crystal	symmetry	theory	mean distance from the W site to its 6 nearest neighbours [Å]
ZrW2S2Se4	C2	rVV10	2.565